Simulation summary

PBEsol predicts that orthorhombic Zr<sub>2</sub>HfSe<sub>6</sub> (Immm) has an E<sub>form</sub> of -1.03 eV/atom.

RPBE predicts that trigonal Zn<sub>2</sub>SnSe<sub>2</sub>Te (P-3m1) (remark: doubtful: it includes the strain energy of another functional's geometry) has an E<sub>form</sub> of -0.26 eV/atom.

PBE+D3(BJ) gives TaW2ReSe8 (Pmm2) an E<sub>form</sub> of -0.52 eV/atom.

PBE gives tetragonal InScY<sub>2</sub>N<sub>4</sub> (I4/mmm) an E<sub>form</sub> of -1.18 eV/atom.

PBE gives ZrNiSi (Pnma) an E<sub>form</sub> of -0.92 eV/atom.

PBEsol gives orthorhombic Sn<sub>2</sub>In<sub>3</sub>Pt<sub>3</sub> (Pmm2) (remark: doubtful: it includes the strain energy of another functional's geometry) an E<sub>form</sub> of -0.15 eV/atom.

WC predicts that orthorhombic HfPd<sub>4</sub>Si (Pmmn) (remark: doubtful: it includes the strain energy of another functional's geometry) has an E<sub>form</sub> of -0.67 eV/atom.

r2SCAN gives cubic CuCo (Pm-3m) (remark: doubtful: it includes the strain energy of another functional's geometry) an E<sub>form</sub> of 0.31 eV/atom.

PBEsol predicts that Hg2Ca2AsSb (P4mm) has an E<sub>form</sub> of -0.62 eV/atom.

LAK predicts that rhombohedral Bi<sub>2</sub>ScBO<sub>6</sub> (R3) (remark: doubtful: it includes the strain energy of another functional's geometry) has an E<sub>form</sub> of -2.24 eV/atom.

PBEsol predicts that MnTiO3 (Imma) (remark: not the ground state) has an E<sub>form</sub> of -2.31 eV/atom. Measurements on MnTiO3 (pyrophanite, R-3) find a formation enthalpy of -1358.6 kJ/mol (298.15 K).

PW91 gives orthorhombic Ga<sub>3</sub>Pd<sub>5</sub> (Pbam) (remark: doubtful: it includes the strain energy of another functional's geometry) an E<sub>form</sub> of -0.60 eV/atom.